Simulation summary

Crystal & Space group & System & Theory & Remark & E(O₂/H₂O) − E_V (HSE06, pH 7) [eV] \\
\hline
(101)-oriented tetragonal LiAgAl₂Se₄ surface & I4̄, No. 82 & against: water & band alignment (HSE06, as a correction to r²SCAN+rVV10) & from the mean of two faces 0.5 eV apart; about 0.4 eV less on a face of like energy & 1.29 \\
(100)-oriented cubic BaSrGaSbO₆ surface & F4̄3m, No. 216 & against: water & band alignment (HSE06, as a correction to r²SCAN+rVV10) & from the mean of two faces 2.4 eV apart; about 1.9 eV more on a face of like energy & 0.57 \\